formula	space group	method	result
C2NO3Sc6	#12	r²SCAN	ε_2 at 0.5 eV excluding the intraband (Drude) term 0.79; ε_2 at 0.75 eV excluding the intraband (Drude) term 0.23; ε_2 at 1 eV excluding the intraband (Drude) term 0.10; ε_2 at 1.25 eV excluding the intraband (Drude) term 0.05; ε_2 at 1.5 eV excluding the intraband (Drude) term 0.06; ε_2 at 2 eV excluding the intraband (Drude) term 1.9
SrZnPoO5	C2/c	r²SCAN	average partial charge on strontium by Bader partitioning 1.67 e; average partial charge on zinc by Bader partitioning 1.35 e; average partial charge on polonium by Bader partitioning 3.01 e; average partial charge on oxygen by Bader partitioning -1.21 e